DFT results

* tantalum diboride [#191], Mn atom occupying a Ta lattice site: r²SCAN QTAIM atomic charge q(Mn) 1.05 e, local magnetic moment on Mn 3.53 μ_B, relaxation volume -1.3 Å³, minimum Mn-B distance 2.41 Å, minimum Mn-Ta distance 3.09 Å
* H-covered Si(100)-p(2×1) with all dimers doubly occupied (one H per dimer Si), Mn atom (in C7H9Mn; bonded to 5 C, and to Si of the surface) of the adsorbed product of the step Si-H* + Mn(EtCp)2 → Si-Mn(EtCp)* + EtCpH, surface concentration Γ = 0.85 nm⁻²: r2SCAN on r2SCAN+rVV10 geometries (remark: the product may have lower forms; less sure, as electrons probably drifted into a level that the hole pulls down) Bader charge on core-ionised Mn, counting the hole's positive charge 0.89 e, spin moment on the manganese atom in the core-hole final state 3.39 μ_B, Bader electron gain ΔN of the adsorbate in response to core ionization (overestimates the transferred charge) 0.63
* interstitially incorporated Mn in amorphous HfSiO4, total cell charge +3, mean over cells of the lowest-energy site: r²SCAN (remark: a learned potential made the glass) Bader effective charge of Mn, positive for electron loss 1.82 e, N↑ − N↓ 4 μ_B
* platinum dialuminide [#225], vacancy-assisted Mn migration, substitutional on the Al site, paired with V_Al: r²SCAN Bader charge on Mn in the most stable configuration 0.87 e, Mn magnetic moment in the lowest-energy configuration 4.04 μ_B, defect relaxation volume in the ground state -4.3 Å³, minimum Mn-Pt distance in the ground state 2.58 Å, minimum Mn-Al distance in the ground state 2.93 Å